Simulation summary

formula & case & theory & remark & minimum harmonic wavenumber among the band's modes [cm⁻¹] & harmonic wavenumber of the highest mode in the band [cm⁻¹] \\
\hline
OH-terminated α-cristobalite SiO2(101) with 4.9 single Si-OH groups per nm² & band of the antisymmetric deformation of CH3 bonded to C (2 modes per cell) at the reacting site after the step Hf-O-H* + ZnEt2 → Hf-O-ZnEt* + C2H6 (earlier: HfCl4 binds at O-H and loses Cl as HCl, then H2O replaces the grafted group's Cl with OH, releasing HCl (three times)), cell area 1.6 nm² & r²SCAN+rVV10 & such values missed their lab check in r2SCAN+rVV10; the product may have lower forms & 1487 & 1493 \\